First-principles data

Compound, Space group, Functional, Calculated band gap [eV], experiment
AuC2CdHf4, P-6m2, r2SCAN, 0.0, -
Fe2Si2U, I4/mmm, LDA, 0.0, "band gap 0 eV (ThCr2Si2 type, a metal, no gap)"